{"compound": "non-crystalline InGaZnO4 formed by cooling at 3 kelvin per picosecond", "system": "Zn atom (bonded to 4 O; 3.43 Å from the defect) at an O vacancy (charge +2; the missing O was bonded to 2 In and 1 Ga; nearest metals In at 2.5 Å, In at 2.6 Å, Ga at 2.6 Å, Ga at 3.2 Å and Zn at 3.2 Å)", "method": "HSE06 on r²SCAN geometries", "remark": "such values missed their lab check; a learned potential made the glass; the sign means little, as η is near 1", "⁶⁷Zn C_Q [MHz]": 21.4}